First-principles data

- tetragonal RbV2O4 [I4/mmm, No. 139]: r²SCAN density 3.78 g/cc, formation energy with respect to competing phases 143 meV atom⁻¹, E_coh per atom 5.48 eV atom⁻¹, total density of states (TDOS) at EF 0.24 per eV per atom
- monoclinic MnAsO4 [C2/c, No. 15]: r2SCAN+U density 4.54 g/cc, formation energy with respect to competing phases 4 meV atom⁻¹
- tetragonal Li2BaMgN2 [P-4m2, No. 115]: r²SCAN density 3.68 g/cc, E_coh per atom 3.33 eV atom⁻¹
- Ca2CrOsO6 [R3]: r²SCAN density 5.65 g/cc, formation energy with respect to competing phases 93 meV atom⁻¹, E_coh per atom 5.63 eV atom⁻¹
- PbCuF6 [P-1]: GGA-PBE density 5.09 g/cc, formation energy with respect to competing phases -12 meV atom⁻¹, E_coh per atom 3.42 eV atom⁻¹, total density of states (TDOS) at EF 0.11 per eV per atom
- orthorhombic Fe3B: GGA-PBE density 7.55 g/cc, formation energy with respect to competing phases 19 meV atom⁻¹, E_coh per atom 5.46 eV atom⁻¹, total density of states (TDOS) at EF 0.79 per eV per atom; vs observed: Fe3B (tetragonal, I-4): density 7.3 g/cm³
- tetragonal Cs2CuAlF6 [P4/mmm, No. 123]: r²SCAN density 4.74 g/cc, formation energy with respect to competing phases 74 meV atom⁻¹, E_coh per atom 4.43 eV atom⁻¹
- rhombohedral NaTi2O2 [R-3m, No. 166]: r²SCAN density 4.19 g/cc, formation energy with respect to competing phases 15 meV atom⁻¹, E_coh per atom 5.45 eV atom⁻¹, total density of states (TDOS) at EF 0.37 per eV per atom
- Li3Mo6S8 [R3]: r²SCAN density 4.83 g/cc, formation energy with respect to competing phases 31 meV atom⁻¹, E_coh per atom 4.66 eV atom⁻¹, total density of states (TDOS) at EF 0.40 per eV per atom
- monoclinic Hg2As2PI [C2/c, No. 15]: r2SCAN+rVV10 density 7.65 g/cc, formation energy with respect to competing phases 8 meV atom⁻¹, E_coh per atom 2.23 eV atom⁻¹
- cubic TlIrCl6 [F-43m, No. 216]: r²SCAN density 4.46 g/cc, formation energy with respect to competing phases 81 meV atom⁻¹, E_coh per atom 2.84 eV atom⁻¹, total density of states (TDOS) at EF 0.77 per eV per atom
- monoclinic GdS2 [P2_1/c, No. 14]: r²SCAN density 5.91 g/cc, E_coh per atom 5.29 eV atom⁻¹; vs observed: GdS2 (phase not stated): density 5.98 g/cm³ (x-ray)
- tetragonal EuRu2P2 [I4/mmm, No. 139]: r2SCAN+rVV10 density 8.18 g/cc, E_coh per atom 5.66 eV atom⁻¹, total density of states (TDOS) at EF 0.44 per eV per atom
- trigonal TlCo2ScSe4 [P-3m1, No. 164]: r²SCAN density 5.93 g/cc, formation energy with respect to competing phases 39 meV atom⁻¹, E_coh per atom 4.05 eV atom⁻¹
- tetragonal BaNiPdAs2 [I4/mmm, No. 139]: r²SCAN density 7.09 g/cc, E_coh per atom 4.09 eV atom⁻¹, total density of states (TDOS) at EF 0.608 per eV per atom
- SbSCl9 [R-3m]: r2SCAN+D4 density 2.64 g/cc, formation energy with respect to competing phases -43 meV atom⁻¹
- tetragonal TiVBr6 [P4_2/m, No. 84]: r2SCAN+U+rVV10 density 4.11 g/cc, formation energy with respect to competing phases 33 meV atom⁻¹
- orthorhombic LaTiO3: GGA-PBE density 6.24 g/cc, E_coh per atom 6.98 eV atom⁻¹
- hexagonal LiBaAs [P6_3/mmc, No. 194]: r²SCAN density 4.44 g/cc, formation energy with respect to competing phases -48 meV atom⁻¹, E_coh per atom 3.35 eV atom⁻¹
- RbBe2F5 [P321]: r²SCAN density 2.86 g/cc, formation energy with respect to competing phases -7 meV atom⁻¹, E_coh per atom 5.02 eV atom⁻¹
- monoclinic Mg5Co2O7 [C2/m, No. 12]: r2SCAN+U density 4.42 g/cc, formation energy with respect to competing phases 1 meV atom⁻¹
- LuCdAl [P-6m2]: r²SCAN density 8.06 g/cc, E_coh per atom 3.38 eV atom⁻¹, total density of states (TDOS) at EF 0.28 per eV per atom
- PbCdSe2 [P63mc]: r2SCAN+rVV10 density 6.76 g/cc, formation energy with respect to competing phases 47 meV atom⁻¹, E_coh per atom 3.11 eV atom⁻¹
- CoMnSe2 [Pmc21]: r2SCAN+rVV10 density 4.96 g/cc, formation energy with respect to competing phases 48 meV atom⁻¹, E_coh per atom 4.03 eV atom⁻¹